r2SCAN predicts that Pb2BiI (R-3m) has a V/N of 37.6 A^3/atom.
MACE-MPA-0 (machine-learned potential) gives PdAuNiSn (P3m1) (remark: without LO-TO splitting) a highest Γ-point phonon frequency of 217 cm-1.
PBEsol gives YSc2InN4 (I4/mmm) (+2% uniaxial strain along [110], other dimensions held) a calculated band-gap energy of 0.58 eV.
DSH predicts that calcium peroxide (Pna2_1) (-3% isotropic strain within the (001) plane) has a calculated band-gap energy of 8.25 eV.